According to r2SCAN+rVV10, the Li-Zr-Co-Pb compound LiZrCoPb (P4_222) has a formation enthalpy of -0.1 eV atom⁻¹. At the r²SCAN level, Ga2In3BSb6 (P3m1) shows a formation enthalpy of 0.0 eV atom⁻¹. According to vdW-DF-C09, LaZrSbO6 (P312) has a formation enthalpy of -2.8 eV atom⁻¹. According to BEEF-vdW, the Sc-Ir-Au-Zn compound Sc4IrAu2Zn (R-3m) has a formation enthalpy of -0.7 eV atom⁻¹. At the PET-OMat-S (machine-learned potential) level, Be3CdS3Te (R3m) shows a formation enthalpy of -0.7 eV atom⁻¹. According to PET-OMat-S+D3(BJ) (machine-learned potential), silver sodium indium telluride (AgNaIn2Te4) (I-42m) has a formation enthalpy of -0.3 eV atom⁻¹. At the MACE-MPA-0+D3(BJ) (machine-learned potential) level, C2H7ClN4O4Te (P-1) shows a formation enthalpy of -0.4 eV atom⁻¹. At the TM level, the Ir-Ag-Cu compound Ir2Ag3Cu2 (C2/m) (remark: doubtful: it includes the strain energy of another functional's geometry) shows a formation enthalpy of 0.3 eV atom⁻¹. At the RPA@r2SCAN level, the Mo-Rh compound MoRh5 (Cmmm) shows a formation enthalpy of -0.2 eV atom⁻¹. According to GGA-PBEsol, ordered Hf0.25Zr0.25Ti0.5PdCuGa (I-42m) has a formation enthalpy of -0.5 eV atom⁻¹. According to r2SCAN+rVV10, silver niobium oxide (Ag3NbO4) (I-42m) has a formation enthalpy of -1.3 eV atom⁻¹. At the HSE level, magnesium silver aluminum telluride (MgAgAlTe3) (Cm) shows a formation enthalpy of -0.7 eV atom⁻¹. According to r2SCAN+D4, C14H12N2O4 (P-1) has a formation enthalpy of -0.3 eV atom⁻¹. At the WC level, ordered Cs2CuP0.5Sb0.5 (Amm2) (remark: doubtful: it includes the strain energy of another functional's geometry) shows a formation enthalpy of -0.3 eV atom⁻¹. At the rSCAN level, potassium hexafluoroaluminate (I4/m) (remark: doubtful: it includes the strain energy of another functional's geometry) shows a formation enthalpy of -3.5 eV atom⁻¹. Experiment gives K3AlF6 (I41/a) a formation enthalpy of -3358.1 kJ/mol. According to GGA-PBEsol, Cu2AuGeTe4 (I-42m) has a formation enthalpy of -0.1 eV atom⁻¹.